Simulation summary

According to r2SCAN, hexagonal MoNiP₂ in P6₃/mmc has a ⟨ε2^inter⟩ (λ = 800–2500 nm) of 25.6, a volume-normalized absorption cross-section of a small spherical particle in water, averaged over λ = 700–1350 nm of 5.0 μm² per μm³ and a volume-normalized absorption cross-section of a small spherical particle in water, averaged over λ = 400–700 nm of 10.7 μm² per μm³.

At the HSE06 level, trigonal PbUO₂F₄ in P3̄m1 shows a calculated minimum direct band gap of 1.85 eV.

According to r2SCAN, GdRhSnH2 in P63/mmc has a maximum on-site magnetic moment of 7.02 μB, a Js of 1.20 T, an absolute value of the spin polarization at EF of 15 % and an energetic preference for ferromagnetism over the lowest-lying alternative ordering of 14 meV per magnetic atom.

At the PBEsol, Reuss's bound at 300 K level, ThS2 in Fm-3m shows a bulk modulus in the Reuss approximation at 300 K calculated with the PBEsol functional of 93 GPa. As measured, ThS2 (Pnma) has a bulk modulus of 195 GPa.

According to r2SCAN+rVV10, tetragonal KAlSiTe₄ in P4/nbm has a dn_avg/dP of 112.57 10⁻³ per GPa, a maximum stress-optic coefficient of 79.89 per TPa, a maximum acousto-optic figure of merit M2 for longitudinal waves of 338.75 10⁻¹⁵ s³/kg and a maximum Brillouin figure of merit n⁷p²/(ρv) of 4010 10⁻⁹ m² s/kg.

At the r2SCAN+rVV10 level, BaPb2S3 in C2/m shows a cell volume per atom of 28.4 Å³ per atom.

According to r2SCAN, monoclinic ThMoCN₂ in Cc has a calculated Eg of 0.61 eV.

According to r2SCAN+rVV10, GeTe in Pmc21 has a ρ_calc of 6.19 g cm⁻³ and an atomisation energy per atom of 3.32 eV atom⁻¹. In experiments on GeTe (R3m), the density is 6.14 g/cm³ and the cohesive energy is 589 kJ/mol (heats of formation).

At the linear response in r2SCAN level, ScPdIn in P-62m shows an electron-phonon interaction constant λ of 0.45.

According to r2SCAN, cubic CsRb₂AlF₆ in F4̄3m has a net magnetic moment μ of 0.00 μB/atom.

According to r2SCAN, hexagonal Li₄SrSb₂ in P6₃/mmc has a ρ_calc of 3.64 g cm⁻³, an energy relative to the most stable decomposition products of 28 meV atom⁻¹ and an atomisation energy per atom of 2.77 eV atom⁻¹.

At the HSE06 level, tetragonal MnGeS₂ in P4/mmm shows a calculated Eg of 0.00 eV.

At the r2SCAN level, hexagonal BaMgHg in P6₃/mmc shows a ρ_calc of 5.87 g cm⁻³, an energy relative to the most stable decomposition products of 65 meV atom⁻¹, an atomisation energy per atom of 1.75 eV atom⁻¹ and a total density of states (TDOS) at EF of 0.97 per eV per atom.

According to r2SCAN, tetragonal ThRuBN in P4/nmm has a ρ_calc of 10.82 g cm⁻³, an energy relative to the most stable decomposition products of 49 meV atom⁻¹, an atomisation energy per atom of 6.87 eV atom⁻¹ and a total density of states (TDOS) at EF of 0.43 per eV per atom.

According to HSE06, monoclinic Li₂HfO₃ in C2/c has a calculated Eg of 6.06 eV.

At the r2SCAN level, rhombohedral Pd₃TlBiS₂ in R3̄m shows a formation energy per atom of -0.41 eV atom⁻¹.

At the r2SCAN+rVV10 level, LiSr2NH2 in Pnma shows a net magnetic moment μ of 0.00 μB/atom.

At the HSE06 level, K3PdCl5 in Pnma shows a calculated minimum direct band gap of 3.26 eV.

At the PBEsol level, tetragonal NdRe₆Si₂ in I4/mmm shows a constant-volume pressure rise per kelvin at 300 K from DFT-PBEsol of 3.43 MPa/K and a PBEsol magnitude of the mean linear thermal expansivity at T = 300 K of 5.0 10⁻⁶/K.

According to r2SCAN, YB3O6 in C2 has a static k value of 5.8.

At the r2SCAN level, rhombohedral Li₂PtP in R3̄m shows a ρ_calc of 6.81 g cm⁻³, an energy relative to the most stable decomposition products of -26 meV atom⁻¹ and a total density of states (TDOS) at EF of 0.29 per eV per atom.

At the r2SCAN level, tetragonal ThCuPO in P4/nmm shows a formation energy per atom of -2.19 eV atom⁻¹.

According to r2SCAN, from the optical spectrum, hexagonal BaAuGe in P6₃/mmc has a plasma frequency of the Drude term of 4.28 eV.

At the linear response in r2SCAN level, hexagonal Li₂ZnSi in P6₃/mmc shows an electron-phonon interaction constant λ of 0.19.